{"compound": "NbCu2Al", "space_group": "P4/mmm, tetragonal", "method": "DFT-HSE06", "density of states within about 0.4 eV of the Fermi energy [states/eV per atom]": 0.383}
{"compound": "CuAlCl4", "space_group": "Pna2_1, orthorhombic", "system": "sulfur-on-chlorine substitution (site 1 of 4), site fraction 1/16", "method": "DFT-r2SCAN", "total magnetization of the cell [Bohr magnetons]": 1.003, "maximum site-projected spin moment [Bohr magnetons]": 0.311}
{"compound": "Y3Pd2", "space_group": "R-3, rhombohedral", "system": "neutral palladium self-interstitial, 30-atom simulation cell, Y-rich chemical potentials", "method": "SevenNet-0 (machine-learned potential)", "formation enthalpy [eV]": 0.78}
{"compound": "Mg2YPd4Al", "space_group": "R-3m", "system": "(10-10) surface, 3.9 Å film", "method": "DFT-r2SCAN", "E_surf [J/m2]": 1.33}
{"compound": "Cu2VS4", "system": "chlorine-on-sulfur substitution in a sheet, site fraction 1/16", "method": "BEEF-vdW", "density of states within about 0.4 eV of the Fermi energy [states/eV per atom]": 0.583, "spin polarisation near the Fermi level [%]": -12.04, "total magnetization of the cell [Bohr magnetons]": 2.206, "maximum site-projected spin moment [Bohr magnetons]": 0.136}
{"compound": "NaFeO6I", "space_group": "P312, trigonal", "method": "DFT-HSE06", "remark": "doubtful: it includes the strain energy of another functional's geometry", "E_f [eV per atom]": -0.88}
{"compound": "CaGd2O4", "space_group": "Fd-3m, cubic", "method": "PBE0", "computed maximum gap around the Fermi energy [eV]": 5.912, "computed HOMO-LUMO gap [eV]": 5.912, "maximum site-projected spin moment [Bohr magnetons]": 6.931}
{"compound": "InSb2O4Br", "space_group": "P4/mmm, tetragonal", "system": "chlorine-on-bromine substitution, site fraction 1/4", "method": "DFT-PBEsol", "ΔE_sub [eV]": -0.23}
{"compound": "CsFeMo2O8", "space_group": "P-3", "system": "neutral Cu interstitial, 36-atom cell", "method": "DFT-r2SCAN", "remark": "not the ground state", "total magnetization of the cell [Bohr magnetons]": 14, "maximum site-projected spin moment [Bohr magnetons]": 3.926}
{"compound": "Ru2Rh", "space_group": "P-3m1", "system": "(10-11) surface, 9.2 Å film", "method": "r2SCAN+SOC", "computed VBM–CBM gap [eV]": 0.00}
{"compound": "Ag2Cu7Al3", "space_group": "Imm2, orthorhombic", "system": "neutral copper monovacancy (site 2 of 4), 36-atom supercell, elemental reference states", "method": "DFT-PBEsol", "formation enthalpy [eV]": 0.88}
{"compound": "(110) MoPt8 surface", "space_group": "I4/mmm, tetragonal", "system": "11.8 Å slab", "method": "DFT (LDA)", "density of states within about 0.2 eV of the Fermi energy [states/eV per atom]": 1.055}
{"compound": "VSn2TaTe2Se6", "space_group": "Pm, monoclinic", "method": "r2SCAN+D3(BJ)", "E_f [eV per atom]": -0.51}
{"compound": "Sc2CoNiGa10", "space_group": "P4/mmm", "system": "neutral Sc-on-Ga antisite (next to 2 Co, 7 Ga and 2 Sc), 28-atom cell", "method": "HISS", "density of states within about 0.4 eV of the Fermi energy [states/eV per atom]": 0.258}
{"compound": "CsRbMnI6", "space_group": "F-43m, cubic", "method": "MS0", "average volume per atom [Å³ per atom]": 42.8}
{"compound": "(100) MgLu2Ge2 surface", "space_group": "P4/mbm, tetragonal", "system": "10.6 Å slab", "method": "DFT-HSE06", "computed VBM–CBM gap [eV]": 0.00}
{"compound": "MgY3Ir2RhZn2", "space_group": "Amm2, orthorhombic", "method": "DFT-r2SCAN", "lattice constant a [Å]": 3.933, "unit-cell parameter b [Å]": 12.41, "lattice constant c [Å]": 7.128, "crystallographic density Dx [g/cm3]": 8.679, "average nearest-neighbour interatomic distance [Å]": 2.722, "shortest interatomic distance [Å]": 2.616}
{"compound": "CoAsO4", "space_group": "Imma", "system": "(110) surface, 10.0 Å film", "method": "DFT-r2SCAN", "CBM depth below vacuum [eV]": 5.01}
{"compound": "HgZn3S3Te", "space_group": "P3m1, trigonal", "method": "DFT-r2SCAN", "E_f [eV per atom]": -0.63}
{"compound": "Nb2S9", "space_group": "P-1, triclinic", "method": "DFT (LDA)", "remark": "doubtful: it includes the strain energy of another functional's geometry", "E_f [eV per atom]": -0.75}
{"compound": "(100) Rb2AgNbSe4 surface", "space_group": "Fddd, orthorhombic", "system": "4.5 Å slab", "method": "DFT-PBEsol", "work function φ [eV]": 3.59}
{"compound": "MgPd4Sn2", "space_group": "R-3m, rhombohedral", "system": "copper-on-palladium substitution (5-fold site), site fraction 1/16", "method": "DFT-HSE06", "density of states within about 0.4 eV of the Fermi energy [states/eV per atom]": 0.347}
{"compound": "Sr3VN3", "space_group": "Cmcm", "system": "neutral Sr vacancy (site 1 of 2), 28-atom cell, from the pure elements", "method": "DFT-PBEsol", "formation enthalpy [eV]": 2.42}
{"compound": "(11-20) CoNiCu4 surface", "space_group": "P3m1, trigonal", "system": "3.7 Å slab", "method": "DFT-PBEsol", "density of states within about 0.2 eV of the Fermi energy [states/eV per atom]": 0.793, "spin polarisation near the Fermi level [%]": -56.54}